Calculated properties

RuF adspecies on the Al termination of RuAl(100) by rev-vdW-DF2 (remark: some starts fell apart, so it may be short-lived) → closest Ru(ads)–Al(surf) contact 2.47 Å, minimum Ru-Ru bond length between adsorbate and surface 3.07 Å, ruthenium–fluorine bond length in the adsorbate 1.90 Å